Calculated properties

| Formula | Symmetry | Method | Magnetic moment [μ_B/atom] |
|---|---|---|---|
| cubic Cu6PdMn | Fm-3m | DFT (r2SCAN) | 0.5 |
| FeCo3Ni4 | I4/mmm | DFT (r2SCAN) | 1.4 |
| hexagonal Zr2BP | P63/mmc | DFT (PBEsol) | 0.0 |
| tetragonal ordered Ba0.5Sr0.5SnGeSbAs | P42 | hybrid DFT (HSE06) | 0.0 |